DFT results

crystal  space group  theory  result
C10H19NO  P21, no. 4  r2SCAN+rVV10 shifted to the HSE06 gap  lowest photon energy with direct absorption coefficient α_dir ≥ 1 μm⁻¹ 6.46 eV; calculated offset of the absorption onset above the band gap 0.04 eV; lowest photon energy with direct absorption coefficient α_dir ≥ 10 μm⁻¹ 6.81 eV; direct absorption coefficient at 589 nm 0.00 per μm; ideal solar conversion efficiency of a 0.5 micron thick PV cell without phonon-assisted absorption 0.0 %
Pr(NO3)3·6H2O  P-1, no. 2  r2SCAN+rVV10  electron effective mass in a direction tilted 9 degrees from the a axis 14 m0; me* at 20° from the (010) plane normal 32 m0; electron effective mass along a direction 18° from [001] 40 m0